Simulation summary

[PBEsol] diffusion of the pair of substitutional Ta and a vacancy on Si sites along the (112)[1-10] symmetric tilt grain boundary in C11b WSi2 (remark: not checked against measurements): defect segregation energy with respect to bulk WSi2 (negative = bound) = -2.85 eV